Simulation summary

## orthorhombic Zn5Tb4Ge6 [Cmc2_1]
RPBE results
remark: −0.54 eV on another face
RPBE adsorption energy difference ΔE_H − ΔE_CH3: -0.75 eV

## HfNi4P2 [P42/mnm]
RPBE results
remark: −0.84 eV on another face
RPBE adsorption energy difference ΔE_H − ΔE_CH3: -1.16 eV